Formula	Space group	Case	Theory	Remark	Result
Fe3PdPtNi2	P-1	-	PBEsol+DMFT	-	calculated Eg 0.00 eV
Ga₂AsSb	P2₁	-	DFT-HSE06	-	DOS near EF (about ±0.2 eV) 0.335 states/eV per atom
PdAg5Sn2	P3m1	(11-20) surface, 6.1 Å film	DFT (LDA)	doubtful: it includes the strain energy of another functional's geometry	γ_surf 0.94 J m-2
Ti₂Fe	I4/mmm	-	MACE-MPA-0 (machine-learned potential)	-	elastic modulus C44 49.98 GPa; Poisson's ratio (Voigt–Reuss–Hill average) 0.340; longitudinal wave speed cL in a polycrystal 6.075 km s⁻¹; aggregate shear-wave velocity VS 2.994 km s⁻¹; Debye temperature ΘD from the average sound velocity 412.5 K